Calculated properties

* clean Ir(111) surface, Ta atom (bonded to 4 N, and to Ir of the surface) of intact adsorbed Ta(NtBu)(NEt2)3, adsorbate coverage of 0.63 per nm²: r2SCAN on r2SCAN+rVV10 geometries atoms-in-molecules (AIM) charge on Ta in the ground state 2.24 e, QTAIM charge of Ta in the presence of the core hole, including the hole's charge 1.82 e, Bader electrons gained by the adsorbate upon core-hole creation (overestimates the charge transfer) 1.06
* one Ta interstitial in FSG (SiOF) with 7% F, charge state q = +3, lowest-energy site per supercell, averaged over supercells: r2SCAN meta-GGA (remark: the glass is a bond-switching model) Bader effective charge of Ta, positive for electron loss 2.76 e, total magnetization 0.7 Bohr magnetons
* ruthenium monosilicide (Pm-3m), vacancy-mediated Ta diffusion, substitutional on the Si site, paired with V_Si: r2SCAN meta-GGA net Bader charge of the Ta atom in the transition state 1.44 e, Ta magnetic moment at the saddle point 0 Bohr magnetons, relaxation volume at the saddle point 8.1 Å³, nearest tantalum-ruthenium distance at the transition state 2.32 Å, nearest tantalum-silicon distance at the transition state 2.90 Å
* niobium subnitride (P-31m), vacancy-mediated Ta diffusion, substitutional on the Nb site, paired with V_Nb: r2SCAN meta-GGA Bader charge on Ta in the most stable configuration 0.96 e, magnetic moment of Ta in the lowest-energy state 0 Bohr magnetons, defect relaxation volume in the ground state -4.3 Å³, shortest Ta-N distance in the lowest-energy state 2.12 Å
* an extra Ta atom in amorphous Ru50Ti50, relaxed from the largest voids, mean over sites: r2SCAN meta-GGA (remark: a learned potential made the glass) net atomic charge of Ta at its resting site from Bader analysis 0.56 e, atomic volume of Ta at its relaxed site from Bader analysis 16.4 Å³, atomic magnetic moment of Ta at a local energy minimum 0 Bohr magnetons, d_min(Ta–X) at rest, X = any neighbouring atom 2.52 Å
* TiN(111) slab capped by a complete layer of NH in place of the next N plane, Ta atom (in C8H24N4Ta; bonded to 4 N, and to N of the surface) of the adsorbed product of the step N-H* + Ta(NMe2)5 → N-Ta(NMe2)4* + HNMe2, adsorbate coverage of 1.08 per nm²: r2SCAN on r2SCAN+rVV10 geometries (remark: an idealized termination; the product may have lower forms) atoms-in-molecules (AIM) charge on Ta in the ground state 2.54 e, QTAIM charge of Ta in the presence of the core hole, including the hole's charge 2.17 e, Bader electrons gained by the adsorbate upon core-hole creation (overestimates the charge transfer) 0.96
* clean Ta(110) surface, surface Ta atom (bonded to 10 Ta, and to Cl of the adsorbate; level with the adsorbate-free surface's top heavy atom; one of 5 alike) beside the adsorbed product of the step WCl5 → WCl4* + Cl*, adsorbate coverage of 0.81 per nm²: r2SCAN on r2SCAN+rVV10 geometries (remark: the product may have lower forms) atoms-in-molecules (AIM) charge on Ta in the ground state 0.12 e, QTAIM charge of Ta in the presence of the core hole, including the hole's charge -0.57 e, initial-state ΔBE(Ta 4f7/2) range across like atoms (max − min) 0.10 eV
* cobalt disilicide (Fm-3m), (111) cleavage through a layer of substitutional Ta on Co sites, fluorite (C1) structure, 2.05 Ta atoms/nm², i.e. 1 per 4 primitive cells of the cleavage plane, no net charge in the cell, fracture between atomic planes separated by 1.53 Å, both surfaces terminated by Si, Ta located on the relaxed fracture surface: r2SCAN meta-GGA QTAIM atomic charge q(Ta) 0.96 e, minimum Ta-Si distance 2.555 Å, vertical position of Ta with respect to the outermost host atom (positive outward) -0.44 Å